| Formula | Space group | System | Theory | Result |
|---|---|---|---|---|
| Ti3Co2 | P4/mmm | Ni substituting for Co (13-fold site), 1 in 16 | PBEsol | lattice parameter a 2.946 Å; lattice parameter c 15.48 Å; average nearest-neighbor distance at the 13-coordinate dopant site 2.704 Å; relative change in mean atomic volume 0.195 % |
| Sc4IrAl3 | Pmmm, No. 47 | - | r²SCAN+SOC | N(E) within ~0.4 eV of EF 0.381 states/eV per atom |